DFT results

With PET-OMat-S (machine-learned potential), we obtain for ordered Al$_{0.5}$Ga$_{0.5}$N [P3m1, trigonal] (3/3 SL) a volume of 11.2 A^3/atom.

With GGA-PBE, we obtain for InNiCuSb [Pm, monoclinic] (1/1 SL) a crystallographic density D$_{x}$ of 8.444 g/cc, an average nearest-neighbor distance ⟨d$_{NN}$⟩ of 2.610 Å, a length of lattice vector a of 5.329 Å, a cell length b of 4.038 Å, a c of 6.560 Å and a cell angle beta (conventional cell) of 90.32 degrees.

With GGA-PBE, we obtain for LuYO$_{3}$ [P3m1, trigonal] (1/1 SL) an incompressibility of 146 GPa.

Calculations on an isolated sheet of SnSSe (two monolayers in the same orientation, selenium above tin) with r²SCAN+D3(BJ) (remark: doubtful) yield an ionization energy of 6.67 eV.

With GGA-PBEsol, we obtain for Cu2OSe [C2] a length of lattice vector a of 4.537 Å, a cell length b of 4.472 Å, a c of 5.814 Å, a crystallographic density D$_{x}$ of 6.269 g/cc, an average nearest-neighbor distance ⟨d$_{NN}$⟩ of 2.063 Å and a cell angle beta (conventional cell) of 94.13 degrees.

Calculations on an isolated sheet of ScSbTe$_{3}$ with r²SCAN+D3(BJ) yield a calculated direct gap E$_{g}$,dir of 1.192 eV.

Calculations on Cd2ZnHgSe2Te2 [Pm] (1 + 1 superlattice) with HSE yield a calculated E$_{g}$ of 0.79 eV.

Experimentally, BiFeO3 (perovskite) has a saturation moment per atom of 0.01 μB (in a saturating field, 5 K, weak ferromagnetism of canted antiferromagnet, epitaxial film, SQUID magnetometry). With PBE+U, we obtain for BiFeO$_{3}$ (BFO) [R3c, rhombohedral] (remark: not the ground state) a net spin moment of 1.00 μB per atom.

As measured, SrO2 (tetragonal, I4/mmm) has a formation enthalpy of -633.5 kJ/mol (298 K). With SevenNet-0 (machine-learned potential), we obtain for SrO2 [Cmcm] an E$_{form}$ of -1.88 eV per atom.

Calculations on Pb2SSe [P4/nmm] with revPBE (remark: doubtful: it includes the strain energy of another functional's geometry) yield an E$_{form}$ of -0.56 eV per atom.

With r²SCAN+D3(BJ), we obtain for a sheet of SnSTe (two layers, parallel, Te over Sn) an electronic density of states near the Fermi level (within about 0.2 eV) of 0.274 states/eV per atom and a binding energy per unit area between the two layers of 0.296 J/m^2.

With GLLB-SC, we obtain for GaAlPAs [Pmm2, orthorhombic] (3/3 SL) a calculated E$_{g}$ of 2.10 eV.